At the r2SCAN level, VMn2C [Pnma] shows a K0 of 155 GPa.
At the r2SCAN level, cubic iron [#229] (spin-paired calculation) shows a density of 9.14 g/cm³, an energy of cohesion of 3.61 eV per atom and an electronic density of states at the Fermi level N(EF) of 2.646 per eV per atom. Experiment gives Fe (Im-3m) a density of 7870 kg/m³, or 7.87 g/cm³ (at STP) and a cohesive energy of 415.5 kJ/mol (enthalpy of atomisation).
According to r²SCAN+DMFT at 600 K with a fixed double counting, SmCo4B4 [P42/n] (remark: 4f levels left out) has a percentage of magnetic-ion-derived states at the poorer edge of the DMFT gap Eg, reported as 0 if Eg is zero or set by a wide band of 0.00 %.
According to r²SCAN+rVV10, trigonal Sb4Te3 [#164] has a G-modulus of 22 GPa and an E-modulus of 55 GPa.
According to r2SCAN, a (211) slab of cubic K4NbB3N6 [#229] has an E_vac − E_VBM of 3.04 eV.
According to r²SCAN+U, Cu2Ni2O5 [C2/m] has a density of 6.17 g/cm³ and an electronic density of states at the Fermi level N(EF) of 0.133 per eV per atom.
At the r2SCAN level, InTaO [P21/m] shows a V/N of 17.5 Å³ per atom.
According to r²SCAN+rVV10, triclinic ScNbSe4 [#2] (spin-paired calculation) has a density of 5.40 g/cm³, an energy of cohesion of 4.86 eV per atom and an electronic density of states at the Fermi level N(EF) of 0.247 per eV per atom.